DFT results

Q: What does r2SCAN ΔSCF on r2SCAN+rVV10 geometries give for a surface Ru atom (bonded to H and 9 Ru, and to Si of the adsorbate; 1.1 Å below the adsorbate-free surface's top heavy atom) beside intact adsorbed SiH3 on O-precovered Ru(0001) (0.25 ML, hcp sites, 2×2) (at a coverage of 0.99/nm²) (remark: its lab check passed, but had no case like this; at best metastable, as a reacted form is lower)?
A: The binding energy of the Ru 3d5/2 photoemission line (zero at the Fermi level, calibrated using one measured line) is 279.66 eV, the XPS chemical shift of Ru 3d5/2 from the substrate component is -0.33 eV, the Ru 3d5/2 initial-state shift vs. the substrate line is -0.39 eV and the final-state relaxation term in BE(Ru 3d5/2) − BE(substrate Ru 3d5/2) is 0.06 eV.